Computed values

Within PBEsol, Ga₂NP (No. 164) is found to have a density of states within about 0.2 eV of the Fermi level of 0.321 states/eV per atom.
MgZrO3 (P4mm) was studied in LDA, where its calculated smallest direct gap equals 2.331 eV.